Simulation summary

Crystal; Symmetry; Functional; Calculated band gap [eV]
SnMgO2; Imma; HSE06+D3(BJ); 2.4